With HISS, we obtain for a Si dangling bond (backed by two O and one Si) near the interface of SiO2 on Si(110) (1.4 Å into the amorphous SiO2 from interface 1, total charge +1, reaction: Si-H + H in a bond of the channel → bare Si + H2) (remark: one path at one site in one model; the same calculation in HSE06 missed its lab check) an energy of the initial state relative to the neutral dangling bond alone, H2 in the gas and a hole at the valence edge of Si of -1.12 eV, an energy of the transition state relative to the neutral dangling bond alone, H2 in the gas and a hole at the valence edge of Si of 0.52 eV and an energy of the final state relative to the neutral dangling bond alone, H2 in the gas and a hole at the valence edge of Si of -0.86 eV.

Calculations on a Si dangling bond (backed by three Si) near the interface of HfO2/SiO2 on Si(001) (0.4 Å into the Si from interface 1, the upper (001) face of Si against SiO2, total charge +1, reaction: Si-H + H in a bond of the channel → bare Si + H2) with DFT (r2SCAN) (remark: one path at one site in one model; the same calculation in HSE06 missed its lab check) yield an energy of the initial state relative to the neutral dangling bond alone, H2 in the gas and a hole at the valence edge of Si of -0.17 eV, an energy of the transition state relative to the neutral dangling bond alone, H2 in the gas and a hole at the valence edge of Si of 0.70 eV and an energy of the final state relative to the neutral dangling bond alone, H2 in the gas and a hole at the valence edge of Si of 0.16 eV.

With DFT (r2SCAN), we obtain for a near-interface Si dangling bond with three Si back-bonds at Al2O3/Si(001) (0.5 Å into the Si from interface 2, the lower (001) face of Si against Al2O3, total charge +1, reaction: Si-H + H on an anion → bare Si + H2) (remark: one path at one site in one model; the same calculation in HSE06 missed its lab check) an energy of the initial state relative to the neutral dangling bond alone, H2 in the gas and a hole at the valence edge of Si of -1.45 eV, an energy of the transition state relative to the neutral dangling bond alone, H2 in the gas and a hole at the valence edge of Si of 0.38 eV and an energy of the final state relative to the neutral dangling bond alone, H2 in the gas and a hole at the valence edge of Si of 0.16 eV.